Simulation summary

Task: estimate the HISS result for Sn on Al's site in rhombohedral LaAlO3 in R-3c (net spin 1 μB at charge 0 and 0 μB at charge -1) (remark: one charge is never the lowest (negative U); such barriers missed their lab check, and real ones can be far lower).
Answer: classical electron trapping barrier from configuration-coordinate potential energy curves, defect charge 0 before capture 0.11 eV

Task: estimate the LC-ωPBE result for an N dangling bond (backed by three Ga) near the interface of Al$_2$SiO$_5$ on GaN(0001) (1.1 Å into the GaN from interface 2, the N face, (000-1), of GaN against Al2SiO5, total charge 0, reaction: N• + H2 → N-H + H) (remark: one path at one site in one model; the dangling bond's spin starts on another atom; not checked against measurements).
Answer: reaction energy ΔE$_r$ with non-interacting reactants and non-interacting products -0.42 eV

Task: estimate the PW6B95-D3(BJ)//ωB97X-D3(BJ) result for the gas-phase formation of Ta(NH$_2$)$_3$Cl$_2$ and HCl from Ta(NH$_2$)$_2$Cl$_3$ and NH$_3$ by protonolysis (remark: the same calculation in ωB97M-V missed its lab check on transition metals' reaction enthalpies).
Answer: ΔH of reaction at 298 K 59.4 kJ/mol

Task: estimate the r2SCAN+rVV10 result for the band of the bend of OH bonded to In and Zr (the highest in wavenumber of 3 such; one mode per cell) at the reacting site after the step O-ZrCl3* + H2O → O-ZrCl2(OH)* + HCl (earlier: ZrCl4 binds at O-H and loses Cl as HCl) on OH-terminated amorphous InGaZnO$_4$ (6.9 OH nm⁻²) (lateral cell size 1.2 nm²) (remark: such values missed their lab check in r2SCAN+rVV10; one small patch, and a learned potential made the glass; other bonds also changed, which the equation doesn't show; the product may have lower forms).
Answer: band position (harmonic approximation) 1103 1/cm and ν̃_harm with H replaced by ²H 796 1/cm

Q: What does PBEsol ΔSCF on r2SCAN+rVV10 geometries give for a surface Al atom (bonded to F and 4 O, and to Cl of the adsorbate; 1.9 Å below the adsorbate-free surface's top heavy atom) beside intact adsorbed Cl2 on a-Al$_2$O$_3$ (7.2 F/nm²) (at a coverage of 0.90/nm²) (remark: its lab check passed, but had no case like this; one small patch, and a learned potential made the glass; the surface is metastable, as it has a lower form; its calibration, in a metal, may not carry over)?
A: The Al 2p3/2 core ionization energy (relative to the vacuum level of the surface with no adsorbate, calibrated using one experimental peak) is 81.59 eV.

Task: estimate the harmonic transition-state theory on r2SCAN+rVV10//rev-vdW-DF2 result for the reaction Ni(acac)2* → Ni(CH3C(O)CHC(CH2)O)(acac)* + H* on Ni/Si-terminated NiSi(111) precovered with 1.3 acac per nm² (1.54 nm² cell, acac: acetylacetonate) (remark: the same calculation in rev-vdW-DF2 missed its lab check on clean surfaces' barriers; may be too fast, as any rise to the separated fragments isn't counted).
Answer: lg(k$_{fwd}$/s⁻¹) at 200 °C 1.5, lg(k$_{fwd}$/s⁻¹) at 300 °C 3.4, lg(k$_{fwd}$/s⁻¹) at 400 °C 4.8 and decadic logarithm of the reactive sticking coefficient at 300 °C in the absence of blocking by the layer -0.4

Q: What does r2SCAN on r2SCAN+rVV10 geometries give for an O atom (bonded to C, and to Ga of the surface; O-C 1.25 Å, O-surface Ga 1.98 Å) of intact adsorbed Mo(CO)6 on bare β-Ga2O3(010) (coverage 0.73 per nm²) (remark: the surface is metastable, as it has a lower form)?
A: The net Bader charge of the oxygen atom in the ground state is -1.24 e, the Bader charge of O with the core hole (hole charge included) is -0.75 e and the extra electrons in the adsorbate's Bader volumes with the core hole relative to the ground state (overestimate of charge transfer) is 0.29.

Task: estimate the r2SCAN with HSE06 band edges result for interstitial Cu in antiferroelectric lead(II) zirconate (remark: a lower state may be missing; the carriers may be the host's own).
Answer: ZPL position for electron capture by a center of charge +2 2.46 eV, E$_{rel}$ (e⁻ capture at q = +2) 1.42 eV, mean phonon energy of the q → q − 1 electron-capture transition with q = +2 46 meV, S (Huang–Rhys, lower bound) for e⁻ capture at q = +2 30.6, classical ΔE$_b$ for nonradiative electron capture at charge +2 0.19 eV and photoluminescence linewidth at room temperature for recombination of a conduction-band electron with the defect in charge state +2 0.71 eV

Task: estimate the r2SCAN molecular dynamics result for a PKA on the S sublattice of WS$_2$ (tungsten(IV) sulfide) (2H stacking, 3 W nearest neighbours, 0 K, 168-atom cell with r2SCAN+rVV10 lattice parameters, initial velocity roughly 3° from [11$\bar{2}$0], at 47° to a bond, line of flight passing 0.2 Å from the S atom 3.2 Å ahead, individual trajectory for a 24.8 eV recoil).
Answer: time of maximum potential energy 77.9 fs, distance between the recoiling atom and its original site at the time of maximum PE 3.46 angstrom, shortest S-S interatomic distance in the supercell during the trajectory 1.53 angstrom, S–W distance of closest approach in the simulation cell 1.85 angstrom and shortest W-W interatomic distance in the supercell during the trajectory 2.81 angstrom

Task: estimate the DFT-HSE06 result for interstitial O in Ge4Se3S in P-1 (an ordered alloy, with the pure elements as reservoirs) (remark: a lower state may be missing; not checked against measurements).
Answer: formation energy with the Fermi level at midgap -1.25 eV, q minimizing the formation energy E$_f$(q) at E$_F$ = E$_g$/2 above the VBM 0.00 e, formation energy at the VBM for charge state 0 -1.25 eV and formation energy at the VBM for charge state -2 0.85 eV

Q: What does harmonic transition-state theory on r2SCAN+rVV10//rev-vdW-DF2 give for the SiH$_2$I$_2$* → SiHI$_2$* + H* reaction on tmm-precovered (2.1 tmm/nm²) RuSi(110) of CsCl type with Ru/Si termination (0.97 nm² cell, tmm: trimethylenemethane) (remark: the same calculation in rev-vdW-DF2 missed its lab check on clean surfaces' barriers; the surface itself rearranges; the layer rearranges into a higher form than its reference, and a lower one may exist; the barrier may be too low, as DFT didn't follow the whole path)?
A: The log₁₀(k_−1/s⁻¹), reverse step, per site with θ = 1 for each reacting adsorbate, T = 300 °C is 2.2 and the decadic logarithm of the reactive sticking coefficient at 300 °C in the absence of blocking by the layer is 0.0.

Task: estimate the DFT-r2SCAN result for an O atom (bonded to 2 In and 2 Zn; 3.25 Å from the defect) at an O vacancy with one H 2.2 Å away (charge -1; as H on metal; the missing O was bonded to 4 Zn; the metals nearest to the vacant site are Zn at 1.6 Å, Zn at 1.6 Å, Zn at 1.9 Å, Zn at 2.3 Å and Zn at 3.4 Å) in amorphous In-Zn oxide (In:Zn = 1:5) (remark: not checked against measurements; a learned potential made the glass; it may ionize in a larger cell; metals trap two of the electrons, and in HSE06 such forms are almost never as stable as charge +1; without the cell's charged background, about 0.2 eV higher per unit of positive charge; with the core hole its sign may differ).
Answer: initial-state O 1s core-level binding energy shift relative to the O average in the defect-free film 0.02 eV and O 1s binding energy shift without final-state effects, relative to the same atom in the absence of the defect -0.10 eV

Task: estimate the DFT-r2SCAN result for an O atom (bonded to 2 Ga and 1 Zn; 2.78 Å from the defect) at an O vacancy holding one H (charge +1; as H on metal; the missing O was bonded to 1 Ga and 3 Zn; nearest metals Zn at 1.8 Å, Zn at 1.9 Å, Zn at 2.8 Å, Ga at 3.0 Å and Zn at 3.2 Å) in amorphous Ga-Zn-O with Ga:Zn = 1:2 (remark: not checked against measurements; a learned potential made the glass; includes a lasting rearrangement of the glass; without the cell's charged background, about 0.2 eV higher per unit of positive charge; with the core hole its sign may differ).
Answer: initial-state O 1s core-level binding energy shift relative to the O average in the defect-free film -0.13 eV and O 1s binding energy shift without final-state effects, relative to the same atom in the absence of the defect 0.08 eV

Task: estimate the transition-state theory with Eckart tunneling on PBE0-D3(BJ)//ωB97X-D3(BJ) result for the gas-phase protolysis MoCp2Cl2 + HCOOH → Mo(HCOO)Cp2Cl + HCl (remark: the same calculation in ωB97M-V missed its lab check on rates; spin-contaminated).
Answer: log10 rate constant (cm3 molecule-1 s-1, 100 °C, high-P limit) -25.6, log10 rate constant (cm3 molecule-1 s-1, 200 °C, high-P limit) -23.3, log10 rate constant (cm3 molecule-1 s-1, 300 °C, high-P limit) -21.9 and log10 rate constant (cm3 molecule-1 s-1, 400 °C, high-P limit) -20.9

Q: What does r2SCAN ΔSCF on HSE06 geometries give for an added Se atom (bonded to 2 Si at 2.29 to 2.30 Å and 1 Al at 2.38 Å; 1.4 Å into the amorphous Si3N4 from the interface at the metal face (0001) of Al0.25Ga0.75N) at an N dangling bond (backed by two Si and one Al) with Se in place of the N (charge +2; 1.4 Å into the amorphous Si3N4 from the interface at the metal face (0001) of Al0.25Ga0.75N) in a stack of Si$_3$N$_4$ on polar Al$_{0.25}$Ga$_{0.75}$N surfaces (remark: atoms' shifts narrowly missed their lab check; one small model of the interface; includes a wider rearrangement of the stack; its carriers may lie in a trap of the stack's own; a bond of the stack has broken)?
A: The solid-minus-gas difference in selenium 3d binding energy, taken from the top of the Al$_{0.25}$Ga$_{0.75}$N valence band for the solid and from the vacuum level for H$_2$Se gas is -8.73 eV.

Q: What does ωB97X-D3(BJ) give for gaseous YCp2(SiH3)⁻ (doublet, anion of: bis(cyclopentadienyl)(silyl)yttrium)?
A: The min. Y-C distance (centre to ligand) is 2.606 angstrom, the maximum centre-to-ligand Y–C distance is 2.669 angstrom, the interatomic distance d(Y-Si) is 2.899 angstrom, the Cnt–Y–Cnt angle (Cnt = cyclopentadienyl centroid) is 132 degrees, the lowest value of ∠Cp_cent–Y–Si is 104 degrees and the maximum Cp_cent–Y–Si angle is 105 degrees.

Task: estimate the DFT-r2SCAN result for α-Ga2O3 (R-3c) with Sn on 1.56% of the Ga sites (6.5×10²⁰ cm⁻³) (periodic array of neutral dopants, at the undoped r2SCAN lattice, no spin-orbit coupling) (remark: not checked against measurements).
Answer: VBM shift upon doping, with host-core alignment -0.026 eV, remaining spectral weight at the top of the valence band 98 %, Sn character at the top of the valence band 0.1 %, ΔE$_{CBM}$ (doped minus undoped, host cores aligned) -0.067 eV, remaining spectral weight at the bottom of the conduction band 99 % and CBM weight on Sn 2.1 %

Task: estimate the rev-vdW-DF2 result for Zr(CH$_3$)I$_3$_ads + H_ads → ZrI$_3$_ads + CH$_4$_ads on the Al-terminated D023-ZrAl$_3$(110) surface.
Answer: r(Zr···C) of the scissile bond in the transition structure 2.45 angstrom, d$_{TS}$(C-H), forming bond 1.47 angstrom, magnitude of the TS imaginary frequency with the slab atoms held fixed 992 1/cm, Q$_{ads}$^TS (Bader, net) -1.21 e and zero-point vibrational energy correction to the forward reaction barrier 0.01 eV

Task: estimate the r2SCAN+rVV10//rev-vdW-DF2 result for (CH$_3$)$_3$CNH$_2$ on Cp-precovered Rh(111) (1.9 Cp/nm²) (simulation cell of 1.57 nm² in the surface plane) (remark: the same calculation in rev-vdW-DF2 missed its lab check on clean surfaces; the slab's lower magnetic state isn't used).
Answer: adsorption energy, with more negative values meaning stronger binding -1.45 eV

Q: What does HISS give for a N vacancy complexed with O replacing N in β-trisilicon tetranitride in P6$_3$/m (3-fold Si-coordinated N site (mean distance 1.73 Å) and 3-fold Si-coordinated N site (mean distance 1.74 Å), total magnetic moment 1 μB for q = +1 and 0 μB for q = 0) (remark: one charge is never the lowest (negative U); such values missed their lab check)?
A: The photoluminescence linewidth at 0 K for recombination of a conduction-band electron with the defect in charge state +1 is 0.66 eV and the emission bandwidth at 0 K for hole capture by a center of charge 0 is 0.62 eV.

Task: estimate the RPBE//rev-vdW-DF2 result for HCOOH* → CHOH* + O* on Cp-precovered Ir(111) (1.9 Cp/nm²) (simulation cell of 1.61 nm² in the surface plane) (remark: not checked against measurements; the layer has a lower arrangement that the search missed).
Answer: reaction energy relative to isolated adsorbed species, without coadsorbate interactions 0.41 eV

Task: estimate the r2SCAN on HSE06 geometries result for Se on Si's site next to interstitial Cl in diamond cubic Si in Fd-3m (charge 0, spin 1/2, about Cs symmetry, nucleus: Si with 3 Si at 2.34 to 2.35 Å and 1 Se at 2.41 Å, 4.15 Å from the atom with the most spin) (remark: probably depends on the cell's size; sensitive to the k-mesh).
Answer: spin density integrated over the atom's Voronoi cell 0.059 electrons

Q: What does binary-encounter-Bethe (BEB) theory on G0W0 levels//ωB97X-D3(BJ) give for gaseous ZrH3(SH) (name: trihydrido(sulfanyl)zirconium) (remark: not checked against measurements)?
A: The total electron-impact ionization cross section at the peak is 10.7 Å² and the electron energy E$_{max}$ at peak ionization cross section is 60 eV.

Q: What does harmonic transition-state theory on r2SCAN+rVV10//rev-vdW-DF2 give for the reaction SiBr4* → SiBr3* + Br* on Si-terminated Mo3Si(110) precovered with 11.8 Si per nm² (1.35 nm² cell) (remark: the same calculation in rev-vdW-DF2 missed its lab check on clean surfaces' barriers; the surface itself rearranges; the saddle is mainly another motion than the bond's breaking)?
A: The log₁₀(k_−1/s⁻¹), reverse step, per site with θ = 1 for each reacting adsorbate, T = 300 °C is -3.3.